We ran r2SCAN+rVV10 on the reaction Hf(MeCp)2Me(OMe) → C14H19HfO* + H* (by C-H scission; Hf(MeCp)2Me(OMe) = methoxo(methyl)bis(methylcyclopentadienyl)hafnium) at a full inhibitor layer of (dimethylamino)trimethylsilane (bound by SiMe3(NMe2) → SiC5H14N* + ½ H2; 1.9 per nm²) on clean Ru(0001) (lateral cell area: 1.57 nm²) (remark: an unconfirmed saddle; the inhibitors move aside, over an unknown barrier) and found that its q_B(reacting Ru, TS) from Bader charge analysis is 0.09 e, its q_B(reacting C, TS) from Bader charge analysis is -0.26 e and its q_B(reacting H, TS) from Bader charge analysis is -0.02 e.